{"formula": "Ru(P2O7)(H2O)4⁻ (aq)", "case": "octahedral, doublet, ligand bound by 2 phosphoryl O; ligand, in any protonation state: pyrophosphate", "xc": "B3LYP-D4/C-PCM with no outer waters", "O–H bond length of the H with the most positive partial charge [Å]": 0.973, "zero-point energy [kJ mol⁻¹]": 350.3, "coordination number of ruthenium": 6}
{"formula": "cyclo[C(CHCH3)CHCHCHCH] adsorbed on Ru/Si-terminated CsCl-type RuSi(110)", "xc": "r2SCAN+rVV10//rev-vdW-DF2", "remark": "the same calculation in rev-vdW-DF2 missed its lab check", "E_ad (negative = bound) [eV]": -1.85, "reaction energy of formation from gaseous CH4 and gaseous H2 [eV]": 7.50}
{"formula": "gas-phase dissociation ZnMe(SiMe3)⁺ → ZnMe + SiMe3⁺", "xc": "ωB97M-V//ωB97X-D3(BJ)", "remark": "not checked against measurements", "dissociation energy at 0 K [eV]": 1.28}
{"formula": "bare W(110) slab", "case": "reaction HfCp(NMe2)3 → C11H22HfN3* + H* (by C-H scission; HfCp(NMe2)3 = (cyclopentadienyl)tris(dimethylamido)hafnium) at a full inhibitor layer of trichloro(propyl)silane (bound by Si(nPr)Cl3 → SiC3H7* + 3 Cl*; 1.3 per nm²), 1.48 nm² cell, gas at 10 Pa", "xc": "transition-state theory on r2SCAN+rVV10", "remark": "not checked against measurements; assumes that the H is carried off; the inhibitors move aside, over an unknown barrier; with estimated vibrations", "log10 of net reaction events per site per second at 150 °C, disregarding competing reactions": -0.4, "log10 of net reaction events per site per second at 250 °C, disregarding competing reactions": -1.7, "log10 of net reaction events per site per second at 350 °C, disregarding competing reactions": -2.5}